{"compound": "LuRhF7", "space_group": "P21", "method": "DFT (r2SCAN)", "nearest neighbours (Rh–F) [Å]": 1.89, "nearest neighbours (Lu–F) [Å]": 2.10}
{"compound": "SrRhIrGa2", "space_group": "I-4m2, no. 119", "method": "DFT (r2SCAN)", "nearest neighbours (Ir–Ga) [Å]": 2.46, "nearest neighbours (Rh–Ga) [Å]": 2.46, "nearest neighbours (Sr–Rh) [Å]": 3.34}
{"compound": "Ca4LaMg5", "space_group": "P4/mmm, no. 123", "method": "DFT (r2SCAN)", "nearest neighbours (Ca–Mg) [Å]": 3.43, "nearest neighbours (La–Mg) [Å]": 3.47}
{"compound": "RaMg2Bi2", "space_group": "P-3m1, no. 164", "method": "r²SCAN+rVV10", "nearest neighbours (Mg–Bi) [Å]": 2.95, "nearest neighbours (Ra–Bi) [Å]": 3.64}
{"compound": "Y2TeS", "space_group": "R-3m, no. 166", "method": "r²SCAN+rVV10", "nearest neighbours (Y–S) [Å]": 2.73, "nearest neighbours (Y–Te) [Å]": 3.12}
{"compound": "Ti5B6", "space_group": "Cmmm, no. 65", "method": "DFT (r2SCAN)", "nearest neighbours (B–B) [Å]": 1.76, "nearest neighbours (Ti–B) [Å]": 2.33}
{"compound": "Zr6RuBi2", "space_group": "P-62m, no. 189", "method": "DFT (r2SCAN)", "nearest neighbours (Zr–Ru) [Å]": 2.67, "nearest neighbours (Zr–Bi) [Å]": 3.06}
{"compound": "SrAgIn11", "space_group": "C2/m, no. 12", "method": "DFT (r2SCAN)", "nearest neighbours (Ag–In) [Å]": 3.00, "nearest neighbours (In–In) [Å]": 3.01, "nearest neighbours (Sr–In) [Å]": 3.67}